HSE gives an O vacancy near the interface of m-HfO<sub>2</sub>(001) on a-SiO<sub>2</sub> (interface 1, depth 3.4 Å into a-SiO<sub>2</sub>, 2 silicon neighbors) (remark: one site in one model; one charge is only metastable; this method missed its lab check; includes rebonding) a vertical -2→-1 transition level above the VBM of monoclinic HfO<sub>2</sub> of 3.72 eV, an energy gained by relaxing the defect in charge state -1 from the geometry of charge state -2 of 2.03 eV and a mass-weighted displacement ΔQ between charge states -1 and -2 of 16.3 amu^½ Å.
GGA-PBEsol gives ScRu3C (Pm-3m) (remark: not checked against measurements) a Sharvin conductance per unit area through the (001) plane of 0.657 ×10¹⁵ S/m², a Sharvin conductance per unit area through the (110) plane of 0.594 ×10¹⁵ S/m², a Sharvin conductance per unit area through the (111) plane of 0.604 ×10¹⁵ S/m² and an average Sharvin conductance per unit area over all plane orientations of 0.616 ×10¹⁵ S/m².
RPBE//r2SCAN+rVV10 predicts that the etch step *CuI + *I → CuI2(g) (the Cu is an adatom, and takes I from the terrace) on Cu(111) + 1.1 I nm⁻² (terrace) (0.88 nm² surface cell) (remark: not checked against measurements) has an activation energy E<sub>a</sub> of 0.07 eV and a barrier for the reverse step, starting from the adsorbed products of 0.25 eV.
ωB97M-V//ωB97X-D3(BJ) gives the breakup of the free negative ion MoO(NH<sub>2</sub>)⁻ into Mo(NH<sub>2</sub>)⁻ and O fragments (remark: not checked against measurements) a ΔE of dissociation at 0 K of 6.75 eV.
HISS predicts that an Si2=N• dangling bond near the Si<sub>3</sub>N<sub>4</sub>/Si(001) interface (0.0 Å into the Si from interface 2, total charge +1, reaction: among the atoms of N-H + H in a bond of the channel, a step that breaks Si-H and Si-H and forms Si-Si and N-H) (remark: one path at one site in one model; the same calculation in HSE06 missed its lab check) has a product-state energy referenced to the neutral dangling bond alone, gaseous H<sub>2</sub> and a hole at the valence band edge of Si of -4.46 eV.
optB88-vdW//rev-vdW-DF2 gives cyclo[C(CH<sub>2</sub>CH<sub>3</sub>)CH<sub>2</sub>CH<sub>2</sub>CH<sub>2</sub>CH<sub>2</sub>]* → cyclo[C(CH<sub>2</sub>CH<sub>3</sub>)CH<sub>2</sub>CH<sub>2</sub>CH<sub>2</sub>CH]* + H* on Co(0001) (remark: not checked against measurements) a Δ<sub>r</sub>E for separately adsorbed species of -0.66 eV.
rev-vdW-DF2 gives the band of the Hf-O stretch of OH bonded to Hf (the lower in wavenumber of 2 such; one mode per cell) at the reacting site after the step Hf-O-H* + SiCl4 → Hf-O-SiCl3* + HCl (earlier: HfCl4 binds at O-H and loses Cl as HCl, then H2O replaces the grafted group's Cl with OH, releasing HCl (three times)) on α-cristobalite SiO2(101) with 4.9 single silanols per nm² (1.6 nm² cell) (remark: the product may have lower forms) a mean bond distance of the stretching bonds of 2.022 Å.
r2SCAN+rVV10 on rescaled rev-vdW-DF2 geometries predicts that the carbon atom adsorbed on the (110) surface of tantalum (C at 1.6 at./nm², strongest binding site) (remark: the same calculation in rev-vdW-DF2 missed its lab check on pure metals) has a reaction energy ΔE for CH<sub>4</sub>(g) + * → C* + 2 H<sub>2</sub>(g) (negative if exothermic) of -0.04 eV.
optB88-vdW//rev-vdW-DF2 gives the bond scission of adsorbed CCHCHCCCHO that gives CCHCHCCCO* and H* on iridium (211) (remark: not checked against measurements) a Δ<sub>r</sub>E for separately adsorbed species of -0.07 eV.
ωB97X-D3(BJ) gives gaseous SF5Br⁺ (doublet, cation of: bromopentafluorosulfur) a center-to-ligand d<sub>min</sub>(S–F) of 1.511 Å, a max. central atom-ligand distance d(S-F) of 1.548 Å, a distance between the sulfur and bromine atoms of 2.589 Å, a smallest Br–S–F bond angle of 83 °, a widest Br–S–F angle of 180 ° and a min ∠F-S-F of 89 °.
LAK + Boltzmann transport with a constant mean free path gives YRu<sub>3</sub>B<sub>2</sub> (P6/mmm) (r2SCAN lattice parameters and atomic positions) (remark: the same calculation in r2SCAN missed its lab check) a Hall carrier concentration n<sub>H</sub> at 295 K (from the magnitude of the mean R<sub>H</sub>) of 24.7 ×10²² cm⁻³ and a Hall-effect mobility at 295 K per nm of carrier mean free path of 0.227 cm²/Vs.
PBEsol ΔSCF on r2SCAN geometries gives a germanium-on-yttrium substitution in cubic yttrium oxide (charge -1, on the Y site with 6 O at 2.28 Å, atom: O with 1 Ge at 2.01 Å and 3 Y at 2.26 to 2.33 Å, 2.0 Å from the defect) (remark: such values missed their lab check) an O 1s core-electron binding energy shift (ΔCEBE) relative to the pristine lattice of 0.07 eV.